First-principles data

Formula  Method  Remark  Energy of a surface-bond-breaking form relative to the ground-state intact form [eV]
Ir_4 on the α-cristobalite SiO2(101) surface, surface F concentration 4.9 nm⁻²  r²SCAN+rVV10  this method missed its lab check; reactions weren't searched for, so a lower one may exist  -0.78